rVV10 predicts that MgV2Br6 (C2/m) (remark: not the ground state; doubtful) has a harmonic average of the effective mass of holes over crystal directions of 4.808 mₑ.